a-InGaZnO4 (cooled at 3 K/ps) with interstitial O, at a site where it rests at charge 0 as a peroxide ion, with O bonded to Zn at 1.97 Å, Ga at 2.11 Å, In at 2.29 Å, and O bonded to Zn at 2.08 Å, Zn at 2.14 Å, Fermi level at the conduction band minimum, against ½O2 | HSE06 (remark: a learned potential made the glass; not checked against measurements, and a related check on crystals missed; one site in one model; includes a lasting rearrangement of the glass) | formation energy in charge state 0 1.13 eV
SiCl3 adsorbate on CoSi2(111), Si-terminated | r²SCAN+rVV10//rev-vdW-DF2 (remark: the same calculation in rev-vdW-DF2 missed its lab check) | formation energy E_f with respect to gaseous HCl, SiH4 and H2 -3.67 eV
CHNH2 adsorbed on Si-terminated Mo3Si(110) | optB88-vdW//rev-vdW-DF2 (remark: the same calculation in rev-vdW-DF2 missed its lab check) | formation energy E_f with respect to gaseous CH4, NH3 and H2 0.82 eV
a-InGaZnO (In:Ga:Zn = 1:2:1) with one O atom replaced by N, EF at CBM, vs. ½N2 and ½O2, original O-site coordination: 1 Ga (1.86 Å) + 2 In (2.06, 2.16 Å) | HSE06 (remark: a learned potential made the glass; not checked against measurements, and a related check on crystals missed; one site in one model; may include the glass's own relaxation) | formation energy in charge state +1 5.72 eV | formation energy in charge state -1 3.93 eV
adsorbed cyclo-CCH(O)CH2CH2CCHCH2CH2 on the (211) surface of rhodium | rev-vdW-DF2 (remark: this method missed its lab check) | formation energy E_f with respect to gaseous H2O, CH4 and H2 6.85 eV
OH adsorbed on Mo(110) precovered with 6.2 Br per nm², 1.12 nm² cell | r²SCAN+rVV10//rev-vdW-DF2 (remark: the same calculation in rev-vdW-DF2 missed its lab check on clean surfaces) | E_f (vs. H2O(g), H2(g)) -1.30 eV | ΔE_ads relative to the clean surface (positive = weaker adsorption) 0.26 eV
BF_ads on iridium (211) | optB88-vdW//rev-vdW-DF2 (remark: the same calculation in rev-vdW-DF2 missed its lab check) | formation energy E_f with respect to gaseous BH3, HF and H2 -3.39 eV
RuO adsorbed on Ru(0001) precovered with 3.9 CO per nm², 1.02 nm² cell | r²SCAN+rVV10//rev-vdW-DF2 (remark: the same calculation in rev-vdW-DF2 missed its lab check on clean surfaces) | formation energy (reference species: Ru(s), H2O(g), H2(g)) 1.23 eV | ΔE_ads relative to the clean surface (positive = weaker adsorption) -0.08 eV
Mo((CH3)3CN)2 adsorbed on Si-terminated tetragonal MoSi2(112) | r²SCAN+rVV10//rev-vdW-DF2 (remark: the same calculation in rev-vdW-DF2 missed its lab check) | formation energy relative to Mo(s), CH4(g), NH3(g) and H2(g) 4.52 eV
SiH2N(CH3)2–TiSi2(131) adsorption system (Strukturbericht C54 substrate, Si/Ti termination, Miller indices in the a < b < c setting) | r²SCAN+rVV10//rev-vdW-DF2 (remark: the same calculation in rev-vdW-DF2 missed its lab check) | formation energy w.r.t. CH4(g) + NH3(g) + SiH4(g) + H2(g) -0.56 eV
Al(CH3CH(CH2)CH3)3Cl* on CoAl(110) with mixed Al/Co termination | optB88-vdW//rev-vdW-DF2 (remark: the same calculation in rev-vdW-DF2 missed its lab check) | formation energy relative to Al(s), CH4(g), HCl(g) and H2(g) 4.52 eV
interstitial N2 molecule in amorphous In-Ga-Zn oxide (In:Ga:Zn = 4:2:3), mean of sites neighboring voids, εF at the CBM, chemical potential set by N2 gas | HISS (remark: a learned potential made the glass; not checked against measurements; without dispersion) | formation energy in charge state 0 1.60 eV